Computed values

Q: What does rev-vdW-DF2 give for Al(N(CH3)2)3 adsorbed on Al/Sc-terminated Al3Sc(111) precovered with 2.0 acac per nm² (2.03 nm² cell, acac: acetylacetonate) (remark: this method missed its lab check on clean surfaces; the layer rearranges into a higher form than its reference, and a lower one may exist)?
A: The surface binding energy of the adsorbate, E_b (negative if bound) is -1.67 eV and the adsorption energy relative to that on the clean surface (positive = destabilized) is 0.37 eV.

Q: What does r²SCAN+rVV10 give for the reaction P=O + H2 → P(H)-OH of one molecule with one P=O bond in BPSG dielectric containing three boron and two phosphorus atoms per 14 silicon atoms (represented by Si₂₈B₆P₄O₇₅) (at one 1.46 Å bond picked for a low transition state, with the attacked P bonded to O at 1.46, O at 1.55, O at 1.57 and O at 1.57 Å, and the double bond's O to 1 P, in the product) (remark: the glass is a bond-switching model)?
A: The distance between the attacked P and the O of the double bond is 1.72 angstrom, the distance of the molecule's attacking hydrogen atom from the attacked phosphorus atom is 1.41 angstrom, the H(attacking)–H(transferred) distance is 2.13 angstrom and the O–H separation, O of the double bond to the transferred H is 0.97 angstrom.

Q: What does HSE06-D3(BJ)//r²SCAN+rVV10 give for the ligand transfer O* + Htfac → O-H* + tfac* (tfac = trifluoroacetylacetonate), which hands tfac to a top Zr atom (originally bonded to 6 O) on clean (1̄11)-oriented slab of monoclinic ZrO₂ (1.33 nm² slab cell) (remark: not checked against measurements)?
A: The E_ads before reaction (negative = bound) is -1.37 eV, the reaction energy from the separated reactants to the product is -2.46 eV and the ΔE_rxn from separated reactants to product, lowest-energy surface structure found is -2.75 eV.

Task: estimate the rev-vdW-DF2 result for one iridium atom incorporated substitutionally on the titanium sublattice 4.5 Å beneath the C49-TiSi₂(021) surface terminated by silicon (lattice parameters a < c < b) (remark: the real surface would probably be partly covered by its own adatoms).
Answer: Ir z-coordinate relative to the top atoms of the clean slab (positive towards vacuum) -4.42 angstrom, distance of Ir from the ideal lattice position 0.35 angstrom, minimum Ir–Si interatomic distance 2.45 angstrom, partial charge on Ir from Bader analysis -1.31 e and largest atomic displacement in the host lattice 0.12 angstrom

Task: estimate the HSE06 on r²SCAN geometries result for Ge_Ga at the Ga core of the 30° Shockley partial dislocation in gallium arsenide [F4̄3m, #216] (Burgers vector 1/6⟨112⟩, line along ⟨110⟩, glide plane (111), core structure: glide set, with its core atoms paired along the line, one defect per 16.0 Å of line) (remark: not checked against measurements).
Answer: lowest-formation-energy charge state in the dislocation core, E_F at midgap 1 e and most stable charge state in the bulk with the Fermi level at mid-gap 1 e

Q: What does PBEsol ΔSCF on r²SCAN+rVV10 geometries give for an N atom (bonded to 3 H, and to Ta of the surface) of intact adsorbed NH3 on clean (100) facet of the cubic polymorph of TaN (distorted structure) (θ = 0.65 nm⁻²) (remark: its lab check passed, but had no case like this; the thin slab distorts; the surface is metastable, as it has a lower form; the slab is probably too thin, so it may be 0.4 eV off)?
A: The N 1s binding energy (referenced to the Fermi level, calibrated to one measured line) is 400.96 eV and the E_B(N 1s) − E_B(substrate N 1s) is 2.33 eV.

Q: What does r²SCAN on PBEsol geometries give for Ta randomly substituted for Rh in rhodium metal [Fm3̄m, #225] (5.8 for every 100 atomic sites of the perfect crystal)?
A: The approximate percentage of the projected density of states at E_F on Rh atoms is 98 % and the approximate percentage of the projected density of states at E_F on Ta atoms is 2 %.

Q: What does r²SCAN on r²SCAN+rVV10 geometries give for a Si atom (in C6H18ClGaSbSi2; bonded to 3 C and Sb; one of 2 alike) of the adsorbed product of the step O-GaCl2* + Sb(SiMe3)3 → O-GaCl(Sb(SiMe3)2)* + SiMe3Cl (earlier: GaCl3 monomer binds at O-H and loses Cl as HCl) on (101) surface of α-cristobalite SiO₂ with a single-silanol density of 4.9 nm⁻² (θ = 0.61 nm⁻²) (remark: the product may have lower forms; less sure, as electrons probably drifted into a level that the hole pulls down)?
A: The Bader charge of Si with the core hole (hole charge included) is 1.26 e and the Bader electron gain ΔN of the adsorbate in response to core ionization (overestimates the transferred charge) is 0.09.

Task: estimate the DFT (PBEsol) result for Ru diffusion along the coincidence interface of Cu(111) with bcc Ta(110) (near-coincidence match 14:10, rotated through 10.2°, Ta layer strained in plane by 3.1% and -2.7%) (remark: the same calculation in r2SCAN missed its lab check; an idealized interface).
Answer: substitutional Ru energy relative to the most stable Ru site there 0.00 eV

Q: What does DD-PBE0 on HSE06 geometries give for the point defect Zn_Ge in argutite (germania) (charge -1, spin 1/2, about D2h symmetry, nucleus: Ge with 6 O at 1.87 to 1.91 Å, 5.32 Å from the atom with the most spin, mean of 4 alike) (remark: the isotropic part lacks core polarization)?
A: The ⁷³Ge isotropic HF parameter a is 0.71 MHz and the anisotropic ⁷³Ge hyperfine coupling constant b (A∥ = a + 2b) is -0.03 MHz.

Task: estimate the PBEsol on rescaled r²SCAN geometries result for interstitial S in Ni3Al [Pm-3m] (under 1 bar each of H2S and H2, if no compound forms) (remark: not checked against measurements; run without spin, though r2SCAN would give the crystal moments).
Answer: common logarithm of the equilibrium S-to-host atom ratio in solid solution at 100 °C -16.7, common logarithm of the equilibrium S-to-host atom ratio in solid solution at 400 °C -10.9 and common logarithm of the equilibrium S-to-host atom ratio in solid solution at 800 °C -8.1

Task: estimate the r²SCAN+rVV10//rev-vdW-DF2 result for the reaction Ru(Me-amd)2(CO)2* → Ru(Me-amd)2(CO)* + CO* on Ru(0001) precovered with 1.9 Me-amd per nm² (1.59 nm² cell, Me-amd: N,N'-dimethylacetamidinate) (remark: the same calculation in rev-vdW-DF2 missed its lab check on clean surfaces' barriers; no saddle, as the path falls straight to the products).
Answer: energy of the highest point on the proposed path relative to the adsorbed reactant 0.03 eV and E_max(proposed path) − E(gas-phase reactant) -4.21 eV

Q: What does DFT (r2SCAN) give for Ge_3≡Ge• plus F near the Ge(001) interface with nitrided GeO₂ (at a depth of 0.9 Å in the Ge from interface 2) (remark: one site in one model; the site was built around H, so may be tight; a lower structure may be missing; not checked against measurements)?
A: The binding energy (positive = bound) relative to interstitial F located 7.0 Å into the Ge, with the Fermi level at the Ge valence band maximum is 1.66 eV, the BE vs. interstitial F at depth 7.0 Å in Ge (E_F at Ge midgap, positive = bound) is 1.39 eV and the energy gained on trapping F from an interstitial site 7.0 Å deep in the Ge with E_F at the bottom of the Ge conduction band is 1.13 eV.

Q: What does r²SCAN+rVV10 with HSE06 band edges give for H on S's site in stibnite Sb2S3 [Pnma] (on the 4c site with 3 Sb neighbours at a mean 2.75 Å) (remark: this method missed its lab check)?
A: The charge-state transition level (-/+) referenced to the VBM is 1.26 eV and the charge-state transition level (-/+) under the CBM is 0.57 eV.

Task: estimate the ωB97M-V/C-PCM//B3LYP-D4 result for the aqueous cleavage of the Si-Si bond of Si(OSiH3)2(SiH3)-SiH3 (a cluster model of silicon under its native oxide) by F⁻ (with 3 extra explicit water molecules and 1 M etchant, via an associative route) (remark: this method missed its lab check; the change with temperature is unreliable; B3LYP-D4 and ωB97M-V disagree, so the saddle may be misplaced).
Answer: log10 of the pseudo-first-order Eyring rate constant per bond in s⁻¹ at 80 °C and 1 mol/L etchant 3.8

Task: estimate the HSE06+D3(BJ) result for an undercoordinated O with one Si neighbor near the interface of amorphous SiO₂ on monolayer MoS₂ (2.4 Å into the a-SiO₂ from interface 2) (remark: one site in one model; shallow levels aren't counted).
Answer: thermodynamically stable charge state for a Fermi energy at the VBM of single-layer MoS₂ 0.00 e and most stable charge state for E_F at the CBM of single-layer MoS₂ -1 e

Task: estimate the DFT (r2SCAN) result for an O vacancy with added 2 H near the interface of SiO2 on the polar faces of 4H-SiC (2.6 Å into the amorphous SiO2 from interface 1, the Si face, (0001), of 4H-SiC against SiO2) (remark: one site in one model; includes a wider rearrangement of the stack; its rebonding leaves an atom further out short of a bond; not checked against measurements).
Answer: binding energy (positive if bound) relative to 2 separate atoms of interstitial H 4.1 Å into the amorphous SiO2 (Fermi level at the VBM of 4H-SiC) 1.27 eV

Q: What does r²SCAN+rVV10//rev-vdW-DF2 give for the reaction AlCpI2* → AlI2* + (Cp)* on Al/Rh-terminated RhAl(110) (remark: the same calculation in rev-vdW-DF2 missed its lab check; an adsorbate's ring lies on the surface, and has nearly left its metal; the barrier may be far too high, as the path may not begin at the reactant's lowest pose; only an estimate, as no saddle converged)?
A: The activation energy from the adsorbed reactant is 0.34 eV.

Task: estimate the DFT (r2SCAN) result for an O atom (bonded to 4 In; 3.50 Å from the defect) at interstitial H (charge -1; as a hydroxyl; nearest metals In at 2.4 Å, In at 2.5 Å, In at 2.6 Å, Zn at 2.6 Å and In at 2.9 Å) in non-crystalline In-Zn oxide of metal composition In:Zn = 2:1 (remark: not checked against measurements; a learned potential made the glass; the structure isn't a minimum in HSE06; it may ionize in a larger cell; metals trap two of the electrons, and in HSE06 such forms are almost never as stable as charge +1; includes a lasting rearrangement of the glass; without the cell's charged background, about 0.2 eV higher per unit of positive charge; with the core hole its sign may differ).
Answer: initial-state O 1s core-level binding energy shift relative to the O average in the defect-free film 0.17 eV and ΔE_B(O 1s, initial state) with respect to the same site in the defect-free cell 0.15 eV

Task: estimate the DFT (r2SCAN) result for an O atom (bonded to 4 Zn at 1.95 to 2.02 Å) in non-crystalline In-Zn oxide of metal composition In:Zn = 1:2 (sample 3, generated by quenching, no defect introduced) (remark: such values missed their lab check; a learned potential made the glass).
Answer: ¹⁷O QCC (C_Q) 2.59 MHz and asymmetry parameter of the nuclear quadrupole interaction 0.74

Task: estimate the DFT (PBEsol) result for the band of the Si-Si stretch of SiH2 bonded to Si (one mode per cell) at the reacting site after the step Si2H6(g) → Si2H5* + H* (at the two atoms of one dimer (bare Si and bare Si)) on clean 2×1-reconstructed Si₀.₇₅Ge₀.₂₅(001) surface (2.4 nm² per periodic cell) (remark: not checked against measurements; the product may have lower forms).
Answer: out-of-plane IR intensity per cell 0.9 km/mol

Task: estimate the TASK on r²SCAN geometries result for F-43m BP with [Mg_B] = 1.3×10²¹ cm⁻³ (3.12% of B sites) (periodically doped with neutral impurities, r2SCAN cell parameters from before doping, excluding SOC) (remark: not checked against measurements).
Answer: Fermi level position below the VBM in a rigid-band model of the undoped host with the same number of holes 0.405 eV and rigid-band density of states at the Fermi level of the undoped host at the same hole concentration 5.2e+21 per eV per cm³

Task: estimate the r²SCAN+rVV10 result for the band of the symmetric C-H stretch of CH3 bonded to Si (3 modes per cell) at the reacting site after the step SiMe3(NMe2) → SiMe3* + NMe2* on Mo(110) covered by half a monolayer of O in 3-fold hollow sites with (2×1) periodicity (1.1 nm² per periodic cell) (remark: the product may have lower forms).
Answer: average length of the stretching bonds 1.095 angstrom and bond-projected interatomic force constant in Cartesian coordinates 30.0 eV/Å²

Q: What does r²SCAN+rVV10 give for the band of the wag of NH2 bonded to Hf and Si (mixed with the twist of NH2 bonded to Hf and Si; the higher in wavenumber of 2 such; one mode per cell) at the reacting site before the step N-H* + N-Hf(NH2)3* → (N)2Hf(NH2)2* + NH3 (earlier: HfCl4 binds at N-H and loses Cl as HCl, then NH3 replaces the grafted group's Cl with NH2, releasing HCl (three times)) on β-Si3N4(0001) with 6.0 NH2 and 6.0 NH per nm² (1.5 nm² cell) (remark: such values missed their lab check in r2SCAN+rVV10)?
A: The harmonic frequency ω is 965 cm⁻¹.